Simulation summary

hydrogen interstitial near the interface between orthorhombic HfO2(100) and amorphous SiO2, host a-SiO2, depth from interface 2: 2.8 Å, bonded neighbors: 1 O at q = +1, 1 Hf and 1 Si at q = -1 / TASK (remark: one site in one model; a metastable level in HSE06; its depth differs with its charge; the same calculation in HSE06 missed its lab check) / transition level above valence band of orthorhombic HfO2 (+1/0) 5.44 eV / transition level above valence band of orthorhombic HfO2 (0/-1) 2.08 eV